Calculated properties

A random O atom in amorphous In-Ga-Zn oxide (In:Ga:Zn = 2:1:2) (defect-free) was studied in LAK with a full core hole on r2SCAN geometries (remark: such values missed their lab check; a learned potential made the glass), where its site-to-site variation (1σ) in the O K-edge XAS centroid energy across 32 sites equals 0.30 eV, its average centre of mass of the K-edge X-ray absorption spectra of the 4 oxygen atoms bound to 2 Ga and 1 Zn, taken between 528 and 548 eV with 1 eV broadening on an energy axis calibrated to the measured ZnO peak equals 538.75 eV, its average centre of mass of the K-edge X-ray absorption spectra of the 3 oxygen atoms bound to 1 Ga and 3 Zn, taken between 528 and 548 eV with 1 eV broadening on an energy axis calibrated to the measured ZnO peak equals 538.60 eV, its average centre of mass of the K-edge X-ray absorption spectra of the 5 oxygen atoms bound to 2 In and 2 Zn, taken between 528 and 548 eV with 1 eV broadening on an energy axis calibrated to the measured ZnO peak equals 538.32 eV, its average centre of mass of the K-edge X-ray absorption spectra of the 4 oxygen atoms bound to 3 In and 1 Zn, taken between 528 and 548 eV with 1 eV broadening on an energy axis calibrated to the measured ZnO peak equals 538.25 eV and its O K-edge XAS centroid (528–548 eV, 1 eV broadening, calibrated to the measured ZnO peak, averaged over the 4 O sites bonded to 1 In, 1 Ga and 1 Zn) equals 538.49 eV.